Simulation summary

formula, space group, system, theory, remark, surface energy [J/m²]
(01-12)-oriented delafossite AuAlO2 surface, "R-3m, #166", -, r2SCAN, -, 1.0
(11-20)-oriented Be4Si3BC3N surface, "P3m1, #156", -, r2SCAN, -, 2.3
Pa4Ge3, I-43d, (321) surface, PBEsol, -, 1.6
(103)-oriented NaBe2BO4 surface, "I-42m, #121", -, r2SCAN, may be polar, 0.6